PBE+D3(BJ) predicts that 2H-WSe2 (P63/mmc) (ε_biax = -0.75% in the (0001) plane) has an energy relative to the unstrained cell of 1.717 meV/atom and a mean in-plane stress, positive in tension of -1.802 GPa.
PET-OMat-S (machine-learned potential) gives a sheet of VSnSe4 (-0.75% biaxial strain in its plane) an energy relative to the unstrained cell of 0.972 meV/atom and a mean in-plane stress, positive in tension of -0.534 N/m.
DFT (LDA) gives ferroelectric LiNbO3 (R3c) (-1.5% biaxial strain in the (10-10) plane, other dimensions held) an energy relative to the unstrained cell of 4.777 meV/atom and a mean in-plane stress, positive in tension of -5.149 GPa.
DFT (r2SCAN) gives rhombohedral SnZrO3 (R3m) (ε_biax = -1% in the (0001) plane) an energy relative to the unstrained cell of 2.644 meV/atom and a mean in-plane stress, positive in tension of -2.884 GPa.
PET-OMAD-S (machine-learned potential) predicts that Hf2ZrNbO8 (P-4m2) (-0.5% biaxial strain in the (110) plane) has an energy relative to the unstrained cell of 0.712 meV/atom and a mean in-plane stress, positive in tension of -2.142 GPa.
MACE-MPA-0+D3(BJ) (machine-learned potential) gives WMoS4 (P-6m2) (-1.2% biaxial strain in the (0001) plane) an energy relative to the unstrained cell of 5.735 meV/atom and a mean in-plane stress, positive in tension of -4.420 GPa.
MACE-MPA-0 (machine-learned potential) gives orthorhombic ZrO2 (Pca21) (uniaxially strained by -1.6% along [001]) an energy relative to the unstrained cell of 3.054 meV/atom and a uniaxial stress, positive in tension of -5.150 GPa.
PET-OMAD-S+D3(BJ) (machine-learned potential) gives Se (P3121) (+2% uniaxial strain along [11-20]) an energy relative to the unstrained cell of 0.271 meV/atom and a uniaxial stress, positive in tension of 0.492 GPa.